Computed values

## S/Al(111) with 1.2 S atoms nm⁻² adsorbed on the originally clean surface, reaction S(g) → S(surface), periodic surface cell, 0.83 nm² in area
RPBE//r2SCAN+rVV10 results
remark: r2SCAN+rVV10 missed its lab check
mean reaction energy between zero coverage and this coverage: -4.55 eV

## initially clean monoclinic HfO2(-111) with 10.7 HBr per nm² adsorbed, reaction HBr(g) → HBr(surface, split or whole), periodic surface cell, 1.31 nm² in area
rev-vdW-DF2//r2SCAN+rVV10 results
remark: not checked against measurements; a rebuilt layer, which a real surface needn't reach
mean reaction energy between zero coverage and this coverage: -0.87 eV
ΔEr averaged over the coverage interval starting at 6.9 nm⁻² and ending at this coverage: -0.20 eV

## S/Cu(111) with 9.1 S atoms nm⁻² adsorbed on the originally clean surface, reaction 1/2 S2(g) → S(surface), periodic surface cell, 0.66 nm² in area
r2SCAN+rVV10 results
remark: this method missed its lab check; a rebuilt layer, which a real surface needn't reach
mean reaction energy between zero coverage and this coverage: -1.85 eV
ΔEr averaged over the coverage interval starting at 6.1 nm⁻² and ending at this coverage: -1.17 eV

## bare 2×1-reconstructed diamond(100), dimers symmetric, following hydrogen adsorption to 7.9 × 10¹⁴ cm⁻², reaction H(g) → H(surface), periodic surface cell, 1.01 nm² in area
r2SCAN+rVV10 results
remark: this method missed its lab check on metals; r2SCAN+rVV10's magnetism here may be an artefact
mean reaction energy between zero coverage and this coverage: -4.40 eV

## initially bare anatase TiO2(101), after replacing 1.7 O per nm² by 2 F each, reaction O(surface) + 2 HF(g) → 2 F(surface) + H2O(g), 1.16 nm² cell
HSE06//r2SCAN+rVV10 results
remark: not checked against measurements
mean reaction energy between zero coverage and this coverage: -1.34 eV
ΔEr averaged over the coverage interval starting at 0.9 nm⁻² and ending at this coverage: -1.36 eV

## fluorinated bixbyite In2O3(111), with 3.4 bridging F per nm², after adsorbing 2.3 HF per nm², reaction HF(g) → HF(surface, split or whole), 1.78 nm² cell
rev-vdW-DF2//r2SCAN+rVV10 results
remark: not checked against measurements; a rebuilt layer, which a real surface needn't reach
mean reaction energy between zero coverage and this coverage: -1.07 eV
ΔEr averaged over the coverage interval starting at 1.1 nm⁻² and ending at this coverage: -1.15 eV

## β-phase Si3N4(0001) with 6.0 nm⁻² OH and 6.0 nm⁻² NH, with 6.0 nm⁻² OH exchanged for F, reaction OH(surface) + HF(g) → F(surface) + H2O(g), periodic surface cell, 1.50 nm² in area
r2SCAN+rVV10 results
remark: not checked against measurements; the starting surface has a lower form
mean reaction energy between zero coverage and this coverage: -0.39 eV
ΔEr averaged over the coverage interval starting at 4.0 nm⁻² and ending at this coverage: -0.37 eV

## hydroxylated α-Al2O3(0001) with 15.3 bridging OH/nm², after adsorption of 1.5 HCl/nm², reaction HCl(g) → HCl(surface, split or whole), periodic surface cell, 1.37 nm² in area
r2SCAN+rVV10 results
remark: not checked against measurements
mean reaction energy between zero coverage and this coverage: -0.94 eV
ΔEr averaged over the coverage interval starting at 0.7 nm⁻² and ending at this coverage: -0.84 eV

## O/W(110) with 28.3 O atoms nm⁻² adsorbed on the originally clean surface, reaction 1/2 O2(g) → O(surface), periodic surface cell, 0.85 nm² in area
rev-vdW-DF2//r2SCAN+rVV10 results
remark: r2SCAN+rVV10 missed its lab check; a rebuilt layer, which a real surface needn't reach
mean reaction energy between zero coverage and this coverage: -3.38 eV
ΔEr averaged over the coverage interval starting at 21.2 nm⁻² and ending at this coverage: -2.99 eV

## Si(111) with top-site H termination (one H per top Si atom) and 0.9 F per nm² substituted for H, reaction H(surface) + 1/2 F2(g) → F(surface) + 1/2 H2(g), periodic surface cell, 1.15 nm² in area
RPBE//r2SCAN+rVV10 results
remark: r2SCAN+rVV10 missed its lab check on metals
mean reaction energy between zero coverage and this coverage: -3.54 eV

## hydroxylated β-Ga2O3(010) (5.8 terminal and 5.8 bridging OH/nm²) after adsorption of 4.4 HF/nm², reaction HF(g) → HF(surface, split or whole), periodic surface cell, 1.37 nm² in area
rev-vdW-DF2//r2SCAN+rVV10 results
remark: not checked against measurements
mean reaction energy between zero coverage and this coverage: -1.16 eV
ΔEr averaged over the coverage interval starting at 2.9 nm⁻² and ending at this coverage: -1.21 eV

## N/Ru(0001) with 15.9 N atoms nm⁻² adsorbed on the originally clean surface, reaction N(g) → N(surface), periodic surface cell, 0.76 nm² in area
rev-vdW-DF2//r2SCAN+rVV10 results
remark: r2SCAN+rVV10 missed its lab check; a rebuilt layer, which a real surface needn't reach
mean reaction energy between zero coverage and this coverage: -5.25 eV

## (010) surface of NiSi (indexed in Pnma with b as the shortest axis), initially clean, following adsorption of 10.6 fluorine atoms per nm², reaction F(g) → F(surface), periodic surface cell, 1.13 nm² in area
r2SCAN+rVV10 results
remark: not checked against measurements; a rebuilt layer, which a real surface needn't reach; the starting surface has a lower form
mean reaction energy between zero coverage and this coverage: -5.13 eV

## F-exchanged α-cristobalite SiO2(101) (initially 4.9 single silanols per nm², 0.6 OH per nm² replaced by F), reaction OH(surface) + HF(g) → F(surface) + H2O(g), periodic surface cell, 1.63 nm² in area
r2SCAN+rVV10 results
remark: not checked against measurements
mean reaction energy between zero coverage and this coverage: -0.35 eV

## (2×1) O/Mo(110) surface (1/2 ML O in 3-fold hollows) with an additional 7.2 adsorbed Cl per nm², reaction Cl(g) → Cl(surface), periodic surface cell, 1.12 nm² in area
rev-vdW-DF2//r2SCAN+rVV10 results
remark: r2SCAN+rVV10 missed its lab check; a rebuilt layer, which a real surface needn't reach
mean reaction energy between zero coverage and this coverage: -3.35 eV

## initially bare Ni(110), after adsorbing 23.6 H per nm², reaction 1/2 H2(g) → H(surface), 0.68 nm² cell
r2SCAN+rVV10 results
remark: this method missed its lab check; its electronic state is in doubt
mean reaction energy between zero coverage and this coverage: -0.42 eV
ΔEr averaged over the coverage interval starting at 17.7 nm⁻² and ending at this coverage: -0.22 eV

## OH/4H-SiC(0001) (one adsorbate on each top Si) after OH → F substitution at 12.2 nm⁻², reaction OH(surface) + 1/2 F2(g) → F(surface) + 1/2 O2(g) + 1/2 H2(g), periodic surface cell, 0.98 nm² in area
rev-vdW-DF2//r2SCAN+rVV10 results
remark: r2SCAN+rVV10 missed its lab check on metals; a rebuilt layer, which a real surface needn't reach; on the hexagonally stacked one of this polytype's two terraces; the starting surface has a lower form
mean reaction energy between zero coverage and this coverage: -0.50 eV

## Cl/Pd(110) with 9.3 Cl atoms nm⁻² adsorbed on the originally clean surface, reaction Cl(g) → Cl(surface), periodic surface cell, 0.86 nm² in area
rev-vdW-DF2//r2SCAN+rVV10 results
remark: r2SCAN+rVV10 missed its lab check; a rebuilt layer, which a real surface needn't reach; its electronic state is in doubt; r2SCAN+rVV10's magnetism here may be an artefact
mean reaction energy between zero coverage and this coverage: -2.95 eV

## hydroxylated bixbyite Y2O3(111), with 3.1 bridging OH per nm², after replacing 0.5 OH per nm² by Cl, reaction OH(surface) + 1/2 Cl2(g) → Cl(surface) + 1/2 O2(g) + 1/2 H2(g), 1.94 nm² cell
r2SCAN+rVV10 results
remark: not checked against measurements
mean reaction energy between zero coverage and this coverage: 0.42 eV

## hydroxylated MgO(111), with 13.1 bridging OH per nm², after replacing 1.1 OH per nm² by Cl, reaction OH(surface) + 1/2 Cl2(g) → Cl(surface) + 1/2 O2(g) + 1/2 H2(g), 0.92 nm² cell
RPBE//r2SCAN+rVV10 results
remark: not checked against measurements
mean reaction energy between zero coverage and this coverage: 1.17 eV

## Si0.5Ge0.5(100)-(2×1) precovered with 1 ML Cl (one per dimer atom), after adsorptive uptake of 1.6 O/nm², reaction O(g) → O(surface), periodic surface cell, 1.23 nm² in area
rev-vdW-DF2//r2SCAN+rVV10 results
remark: r2SCAN+rVV10 missed its lab check on metals; a rebuilt layer, which a real surface needn't reach; one random arrangement of the alloy
mean reaction energy between zero coverage and this coverage: -6.59 eV

## hydroxylated monoclinic ZrO2(-111), with 4.5 bridging OH per nm², after replacing 0.8 OH per nm² by Br, reaction OH(surface) + HBr(g) → Br(surface) + H2O(g), periodic surface cell, 1.33 nm² in area
r2SCAN+rVV10 results
remark: not checked against measurements
mean reaction energy between zero coverage and this coverage: -0.75 eV

## H/Pt(111) with 22.5 H atoms nm⁻² adsorbed on the originally clean surface, reaction 1/2 H2(g) → H(surface), periodic surface cell, 0.80 nm² in area
rev-vdW-DF2//r2SCAN+rVV10 results
remark: r2SCAN+rVV10 missed its lab check; a rebuilt layer, which a real surface needn't reach; r2SCAN+rVV10's magnetism here may be an artefact
mean reaction energy between zero coverage and this coverage: -0.28 eV
ΔEr averaged over the coverage interval starting at 15.0 nm⁻² and ending at this coverage: -0.07 eV

## initially bare amorphous InGaZnO4 surface at an adsorbed HBr coverage of 7.7 nm⁻², reaction HBr(g) → HBr(surface, split or whole), periodic surface cell, 1.16 nm² in area
r2SCAN+rVV10 results
remark: not checked against measurements; a rebuilt layer, which a real surface needn't reach; one patch of a glass that a learned potential made
mean reaction energy between zero coverage and this coverage: -1.87 eV
ΔEr averaged over the coverage interval starting at 6.0 nm⁻² and ending at this coverage: -1.11 eV